HgAsO3I [R-3]
functional: HSE06
calculated band gap: 1.66 eV

CsKIn2F6 [Pc]
functional: HSE06
calculated band gap: 4.73 eV